formula	space group	theory	formation energy [eV/atom]
Fe₃Zn	P6₃/mmc, hexagonal	r2SCAN meta-GGA	0.05
Ba₃Ir₄Ge₄	I4̄3m, cubic	r2SCAN meta-GGA	-0.61
ZrPtSi	Pnma, orthorhombic	DFT (PBE)	-1.17
KTlPb	P6₃/mmc, hexagonal	HSE06 hybrid DFT	-0.07